First-principles data

[DFT (PBEsol)] CaZn3S4 (P3m1, no. 156): calculated density = 3.513 g cm⁻³, mean nearest-neighbor separation = 2.357 Å, lattice parameter a = 3.886 Å, length of lattice vector c = 13.17 Å, average of the 4 shortest interatomic distances from the Ca site = 2.619 Å